Computed values

At the GGA-PBEsol level, N substituting for Sb in AlSb (aluminum antimonide) (charge -1, 1 unpaired electron) (remark: its small supercell probably lowers the symmetry) shows an on-site force constant of N (softest direction) of 8.1 eV/Å², an on-site force constant of N (intermediate direction) of 9.1 eV/Å² and an on-site force constant of N (stiffest direction) of 9.2 eV/Å². According to r²SCAN, an interstitial N atom in InP (indium phosphide) (neutral, 1 unpaired electron) (remark: rough, as an atom is too loosely held to be harmonic) has an on-site force constant of N (softest direction) of 1.3 eV/Å², an on-site force constant of N (intermediate direction) of 15.5 eV/Å² and an on-site force constant of N (stiffest direction) of 33.8 eV/Å².